When the reaction HCOOH* → HCO* + OH* on Rh(111) precovered with 3.0 CH2CHCH2 per nm² (1.01 nm² cell) is calculated with optB88-vdW//rev-vdW-DF2 (remark: the same calculation in rev-vdW-DF2 missed its lab check on clean surfaces' barriers), the activation barrier from the adsorbed reactant is 0.32 eV. We ran r²SCAN+rVV10//rev-vdW-DF2 on CF3C(O)O(ads) → CF2C(O)O(ads) + F(ads) on Ir(111) at a F precoverage of 7.8 nm⁻² (1.03 nm² of surface per periodic cell) (remark: the same calculation in rev-vdW-DF2 missed its lab check on clean surfaces' barriers) and found that its activation barrier from the adsorbed reactant is 1.33 eV, its reverse activation barrier from the separately adsorbed products is 0.47 eV and its energy of the transition state less that on the clean surface, both relative to the gas is -0.41 eV.